InAu2As in Pmn21 | PW91 | density of states within about 0.2 eV of the Fermi level 0.351 states/eV per atom
Al5CuCo in Cm, ε_biax = +1% in the (010) plane | DFT (PBE) | density of states within about 0.2 eV of the Fermi level 0.452 states/eV per atom | energy relative to the unstrained cell 0.985 meV/atom | mean in-plane stress, positive in tension 1.236 GPa
WPtSe4 in P2/m, external pressure of 4 GPa | DFT (LDA) | density of states within about 0.2 eV of the Fermi level 0.555 states/eV per atom
AuLiB2C2 in P-3m1 | DFT (r2SCAN) | density of states within about 0.2 eV of the Fermi level 0.237 states/eV per atom
W3Ti in P2/m | DFT (LDA) | density of states within about 0.2 eV of the Fermi level 0.845 states/eV per atom
rock-salt TiN in Fm-3m | DFT (PBE) | density of states within about 0.2 eV of the Fermi level 0.423 states/eV per atom | mean Fermi velocity 7.048 10⁵ m/s
Li2AsCl in P-6m2 | DFT (PBE) | density of states within about 0.2 eV of the Fermi level 0.093 states/eV per atom
B2 AlRu, biaxially strained by +3% in the (001) plane, cell otherwise fixed | DFT (PBE) | density of states within about 0.2 eV of the Fermi level 0.868 states/eV per atom | mean Fermi velocity 5.124 10⁵ m/s | energy relative to the unstrained cell 33.00 meV/atom | mean in-plane stress, positive in tension 11.99 GPa
GdNi2 in Fd-3m | DFT (PBEsol) | density of states within about 0.2 eV of the Fermi level 0.492 states/eV per atom | largest spin moment on one atom 6.782 μB
TaWGe in P3m1 | PW91 | density of states within about 0.2 eV of the Fermi level 0.568 states/eV per atom | mean Fermi velocity 4.550 10⁵ m/s
AlCuAgPt in Pmmm | WC | density of states within about 0.2 eV of the Fermi level 0.382 states/eV per atom
Pb4As in I4/mmm | DFT (PBE) | density of states within about 0.2 eV of the Fermi level 0.489 states/eV per atom
WHfC2 in R-3m | DFT (r2SCAN) | density of states within about 0.2 eV of the Fermi level 0.265 states/eV per atom | mean Fermi velocity 6.345 10⁵ m/s
In6CS in P-6m2 | SCAN | density of states within about 0.2 eV of the Fermi level 0.538 states/eV per atom
Bi2Mo3Zr3 in R32 | optB86b-vdW (remark: doubtful) | density of states within about 0.2 eV of the Fermi level 0.629 states/eV per atom
BiHgS2 in P3m1 | DFT (PBE) | density of states within about 0.2 eV of the Fermi level 0.546 states/eV per atom | mean Fermi velocity 3.145 10⁵ m/s
HfTiVN3 in P3m1 | DFT (r2SCAN) (remark: doubtful) | density of states within about 0.2 eV of the Fermi level 0.489 states/eV per atom
FeCo3 in Pm-3m | DFT (LDA) | density of states within about 0.2 eV of the Fermi level 1.228 states/eV per atom | mean Fermi velocity 2.972 10⁵ m/s | spin polarisation near the Fermi level -52.14 % | largest spin moment on one atom 2.485 μB
ReWO6, sheet | PBE+U (remark: doubtful) | density of states within about 0.2 eV of the Fermi level 0.254 states/eV per atom
TaBe2 in Fd-3m, external pressure of 9 GPa | PW91 | density of states within about 0.2 eV of the Fermi level 0.653 states/eV per atom
Sr2MnFeO6 in P4/mmm | DFT (r2SCAN) | density of states within about 0.2 eV of the Fermi level 0.088 states/eV per atom | spin polarisation near the Fermi level 66.35 % | largest spin moment on one atom 3.283 μB
Ni3FeB2 in Fmm2 | DFT (PBEsol) (remark: not the ground state) | density of states within about 0.2 eV of the Fermi level 0.788 states/eV per atom | spin polarisation near the Fermi level -25.98 % | largest spin moment on one atom 1.629 μB
CuIn2 in Fm-3m | r2SCAN+D3(BJ) | density of states within about 0.2 eV of the Fermi level 0.318 states/eV per atom | mean Fermi velocity 13.19 10⁵ m/s
cubic Laves phase Mn2Zr | DFT (PBEsol) | density of states within about 0.2 eV of the Fermi level 1.090 states/eV per atom | spin polarisation near the Fermi level 37.12 % | largest spin moment on one atom 0.796 μB